{"formula": "Nb6Mo", "sg": "C2/m", "case": "(100) surface, 15.3 Å film", "xc": "r2SCAN+SOC", "density of states N(E) averaged over approximately EF ± 0.2 eV [states/eV per atom]": 1.109}
{"formula": "YRhPdZn (110)", "sg": "F-43m", "case": "9.1 Å film", "xc": "hybrid DFT (HSE06)", "remark": "doubtful", "density of states N(E) averaged over approximately EF ± 0.2 eV [states/eV per atom]": 0.385}
{"formula": "Hf2Ni4ZnGa (10-10)", "sg": "P-3m1", "case": "10.5 Å film", "xc": "DFT (PBEsol)", "density of states N(E) averaged over approximately EF ± 0.2 eV [states/eV per atom]": 0.577}
{"formula": "Ga2AsSb", "sg": "P21", "case": "(100) surface, 3.8 Å film", "xc": "DFT (PBEsol)", "density of states N(E) averaged over approximately EF ± 0.2 eV [states/eV per atom]": 0.203}
{"formula": "TaNb5W2", "sg": "I4/mmm", "case": "(100) surface, 9.1 Å film", "xc": "hybrid DFT (HSE06)", "density of states N(E) averaged over approximately EF ± 0.2 eV [states/eV per atom]": 0.691}
{"formula": "ScHfTe4", "sg": "P2/m", "case": "2D sheet, 1 layer", "xc": "r2SCAN+D3(BJ)", "density of states N(E) averaged over approximately EF ± 0.2 eV [states/eV per atom]": 0.310}
{"formula": "Mo2Zn (10-10)", "sg": "P-3m1", "case": "7.7 Å film", "xc": "r2SCAN+D3(BJ)", "density of states N(E) averaged over approximately EF ± 0.2 eV [states/eV per atom]": 0.853}
{"formula": "Pt4CuSn", "sg": "C2/m", "xc": "r2SCAN+D3(BJ)", "density of states N(E) averaged over approximately EF ± 0.2 eV [states/eV per atom]": 0.462}
{"formula": "Fe3Sn (111)", "sg": "Pm-3m", "case": "8.6 Å film", "xc": "TM", "density of states N(E) averaged over approximately EF ± 0.2 eV [states/eV per atom]": 0.677, "spin polarization near EF [%]": -21.22, "maximum local spin moment [μ_B]": 2.399}
{"formula": "CaAg3Ga3", "sg": "P21/m", "case": "(010) surface, 8.7 Å film", "xc": "DFT (r2SCAN)", "density of states N(E) averaged over approximately EF ± 0.2 eV [states/eV per atom]": 0.405}
{"formula": "CuAl4 (10-11)", "sg": "R-3m", "case": "9.7 Å film", "xc": "DFT (PBEsol)", "density of states N(E) averaged over approximately EF ± 0.2 eV [states/eV per atom]": 0.370}
{"formula": "CaAg2Ga", "sg": "R-3m", "xc": "r2SCAN-L", "density of states N(E) averaged over approximately EF ± 0.2 eV [states/eV per atom]": 0.384, "average electron speed at the Fermi level [10⁵ m/s]": 8.290}
{"formula": "LaZn2GaGe", "sg": "Imm2", "xc": "WC", "density of states N(E) averaged over approximately EF ± 0.2 eV [states/eV per atom]": 0.289}
{"formula": "ScHf2Si2 (100)", "sg": "P4/mbm", "case": "3.5 Å film", "xc": "r2SCAN+SOC", "density of states N(E) averaged over approximately EF ± 0.2 eV [states/eV per atom]": 1.214}
{"formula": "RhAuCu2", "sg": "P4/mmm", "xc": "DFT (PBEsol)", "density of states N(E) averaged over approximately EF ± 0.2 eV [states/eV per atom]": 1.037, "average electron speed at the Fermi level [10⁵ m/s]": 2.950, "G_Hill [GPa]": 51.69, "E_Hill [GPa]": 142.2, "elastic constant C11 [GPa]": 261.8, "elastic constant C12 [GPa]": 147.0}
{"formula": "Ag2H2F5", "sg": "Immm", "xc": "HSE03", "density of states N(E) averaged over approximately EF ± 0.2 eV [states/eV per atom]": 0.375}